| Crystal | Theory | NAC-corrected ω_max at Γ [cm-1] | LO phonon frequency at Γ [cm-1] | experimental value |
|---|---|---|---|---|
| rock-salt rubidium chloride | RPBE | 149 | 149 | zone-centre LO phonon 173 cm⁻¹ (NaCl structure, 80 K, inelastic neutron scattering) |